| Compound | Space group | Method | Hole mass (harmonic mean over directions) [m_e] |
|---|---|---|---|
| MgSiSb2 | Pna2_1 | GGA-PBE | 0.177 |